DFT results

crystal & symmetry & theory & result \\
\hline
VWB3 & Cmcm & r2SCAN meta-GGA & avg. Bader charge (V) 1.32 e; avg. Bader charge (W) 0.77 e; avg. Bader charge (B) -0.70 e \\
YPdSi$_{2}$ & Cmcm, #63 & r2SCAN meta-GGA & avg. Bader charge (Y) 1.73 e; avg. Bader charge (Pd) -1.42 e; avg. Bader charge (Si) -0.16 e \\
KEuPS$_{4}$ & Pnma, #62 & r²SCAN+rVV10 & avg. Bader charge (K) 0.85 e; avg. Bader charge (Eu) 1.52 e; avg. Bader charge (P) 1.58 e; avg. Bader charge (S) -0.99 e \\
La$_{3}$YSe$_{4}$ & Cmmm, #65 & r²SCAN+rVV10 & avg. Bader charge (La) 1.50 e; avg. Bader charge (Y) 1.75 e; avg. Bader charge (Se) -1.57 e \\